La₂FeAlO₆ (P4/mmm) (P = 1.5 GPa) was studied in PBE, where its lattice parameter a equals 3.812 Å, its unit-cell edge length c equals 7.692 Å, its ρ equals 6.784 g/cc, its mean nearest-neighbor separation equals 2.058 Å, its shortest bond length from La to its first coordination sphere equals 2.696 Å and its maximum first-shell bond length around lanthanum equals 2.709 Å.
4H-SiC (P6₃mc) ((112̄0)-plane biaxial strain: +2%) was studied in PBE, where its harmonic average of the effective mass of holes over crystal directions equals 0.641 m_e, its strain-induced change in total energy equals 13.48 meV per atom and its mean in-plane stress σ∥ (positive = tensile) equals 10.07 GPa. Measurements on unstrained SiC (4H, P63mc) find a hole mass of 1 m_e (density-of-states).
ordered Al₀.₇₅Ga₀.₂₅As (P4̄3m) ((111)-plane biaxial strain: +1.5%) was studied in r²SCAN (remark: doubtful: it includes the strain energy of another functional's geometry), where its strain-induced change in total energy equals 13.42 meV per atom.
Within PBEsol, RuPtS₄ (Cmmm) (P = 9 GPa) is found to have a maximum first-shell bond length around ruthenium of 2.297 Å and a ΔV/V of -5.377 %.